Calculations on a slab model of the tetragonal Hf₀.₅Zr₀.₅O₂ (112) surface (P42/nmc, free-standing, 8 cation layers) (3.6 × 3.6 × 5.2 Å cell setting, Hf/Zr ordered in alternate layers, 3 excess O bound as peroxide per 37 Å² of each surface) with r2SCAN+rVV10 (remark: not checked against measurements) yield a surface stress f along the 5.06 Å cell axis (f > 0 for tension) of -1.22 N/m, a surface stress perpendicular to the 5.06 Å cell edge (tensile positive) of 3.49 N/m and an absolute value of the shear surface stress τ_xy with x parallel to the 5.06 Å lattice vector of 0.25 N/m.